{"formula": "monoclinic ordered InP0.5As0.5", "sg": "Pm", "case": "neutral As vacancy (site 3 of 3), 24-atom cell, from the pure elements", "xc": "GGA-PBEsol", "E_f [eV]": 2.32}
{"formula": "tetragonal Hf3CN2", "sg": "I4/mmm", "case": "neutral N vacancy, 30-atom cell, from the pure elements", "xc": "MACE-MPA-0 (machine-learned potential)", "E_f [eV]": 3.73}
{"formula": "cotunnite-type CaH2", "sg": "Pnma", "case": "neutral F interstitial, 24-atom cell, Ca-rich", "xc": "GGA-PBEsol", "remark": "doubtful: it includes the strain energy of another functional's geometry", "E_f [eV]": -3.26}
{"formula": "cubic mercury telluride (HgTe)", "sg": "F-43m", "case": "neutral Te vacancy, 32-atom cell, Te-rich", "xc": "PET-OMat-S (machine-learned potential)", "E_f [eV]": 1.33}
{"formula": "rhombohedral ordered Hf0.5Ti0.5C", "sg": "R-3m", "case": "neutral H in an interstitial position, 28-atom cell, from the pure elements", "xc": "GGA-PBE", "E_f [eV]": 0.65}
{"formula": "monoclinic potassium triselenide (K2Se3)", "sg": "Cc", "case": "neutral native Se interstitial, 30-atom cell, K-rich", "xc": "SCAN", "remark": "doubtful: it includes the strain energy of another functional's geometry", "E_f [eV]": 2.24}
{"formula": "Ni2Si", "sg": "Pnma", "case": "neutral Ni-on-Si antisite, 24-atom cell, Ni-rich", "xc": "MS2", "remark": "doubtful: it includes the strain energy of another functional's geometry", "E_f [eV]": 0.22}
{"formula": "orthorhombic IrCuAl2", "sg": "Cmme", "case": "neutral Cu vacancy, 32-atom cell, from the pure elements", "xc": "MACE-MPA-0 (machine-learned potential)", "E_f [eV]": 0.91}
{"formula": "tetragonal LuTiSi", "sg": "P4/nmm", "case": "neutral Si-on-Ti antisite, 24-atom cell, from the pure elements", "xc": "MACE-MPA-0 (machine-learned potential)", "E_f [eV]": 0.10}
{"formula": "rhombohedral ordered Si0.5Ge0.125Sn0.375", "sg": "R3m", "case": "neutral Si-on-Ge antisite, 32-atom cell, from the pure elements", "xc": "RPBE", "remark": "doubtful: it includes the strain energy of another functional's geometry", "E_f [eV]": 0.04}
{"formula": "trigonal GeBi4Te7", "sg": "P-3m1", "case": "neutral Te-on-Bi antisite (site 1 of 2), 36-atom cell, from the pure elements", "xc": "r²SCAN+rVV10", "E_f [eV]": 1.53}
{"formula": "orthorhombic ordered Zr0.25Ti0.75Si", "sg": "Cmc21", "case": "neutral Zr vacancy, 32-atom cell, from the pure elements", "xc": "r²SCAN", "E_f [eV]": 3.59}
{"formula": "cubic germanium nitride (Ge3N4)", "sg": "I-43d", "case": "neutral H in an interstitial position, 28-atom cell, Ge-rich", "xc": "GGA-PBE", "E_f [eV]": 1.36}
{"formula": "MoCr3B4", "sg": "Amm2", "case": "neutral Cr vacancy (site 2 of 2), 24-atom cell, from the pure elements", "xc": "GGA-PBEsol", "E_f [eV]": 2.72}
{"formula": "PbFCl-type zirconium oxysulfide", "case": "neutral native O interstitial, 24-atom cell, from the pure elements", "xc": "SevenNet-l3i5 (machine-learned potential)", "E_f [eV]": -0.32}
{"formula": "trigonal In6PAs5", "sg": "P3m1", "case": "neutral In vacancy (site 1 of 6), 36-atom cell, from the pure elements", "xc": "PET-OMat-S (machine-learned potential)", "E_f [eV]": 3.08}
{"formula": "germanium phosphide (GeP)", "case": "neutral Ge vacancy (site 2 of 3) in a sheet, 36-atom cell, Ge-rich", "xc": "SevenNet-0 (machine-learned potential)", "E_f [eV]": 2.51}
{"formula": "2H-tungsten disulfide", "sg": "P63/mmc", "case": "neutral W vacancy, 24-atom cell, W-rich", "xc": "rev-vdW-DF2", "E_f [eV]": 6.22}
{"formula": "trigonal SnPtS2Se2", "sg": "P3m1", "case": "neutral S vacancy (next to 3 Pt), 24-atom cell, from the pure elements", "xc": "PBE+D3(BJ)", "E_f [eV]": 2.17}
{"formula": "tetragonal ThTc2Si2", "sg": "I4/mmm", "case": "neutral Tc vacancy, under +1.6% of biaxial strain in the (001) plane (on the ordered crystal's own axes), 25-atom cell, from the pure elements", "xc": "r²SCAN", "E_f [eV]": 1.77}
{"formula": "trigonal NiAl2", "sg": "P-3m1", "case": "neutral Al vacancy, 27-atom cell, Ni-rich", "xc": "r²SCAN+rVV10", "remark": "doubtful: it includes the strain energy of another functional's geometry", "E_f [eV]": 1.35}
{"formula": "monoclinic ordered Ta0.5Nb0.5Al3", "sg": "C2/m", "case": "neutral Al vacancy (next to 8 Al, 2 Nb and 2 Ta), 24-atom cell, from the pure elements", "xc": "AM05", "remark": "doubtful: it includes the strain energy of another functional's geometry", "E_f [eV]": 2.47}
{"formula": "hexagonal ordered W0.5Mo0.5Se2", "sg": "P-6m2", "case": "neutral Mo-on-W antisite, under +0.75% of biaxial strain in the (0001) plane, 24-atom cell, from the pure elements", "xc": "PBE+D3(BJ)", "E_f [eV]": -0.38}
{"formula": "α-silicon nitride", "sg": "P31c", "case": "neutral N vacancy (site 4 of 4), 28-atom cell, N-rich", "xc": "GGA-PBE", "remark": "doubtful: it includes the strain energy of another functional's geometry", "E_f [eV]": 5.71}